Simulation summary

compound  symmetry  system  functional  density of states within about 0.4 eV of the Fermi level [states/eV per atom]
VIr3  Pm-3m  In substituting for Ir, 1 in 24  HISS  0.339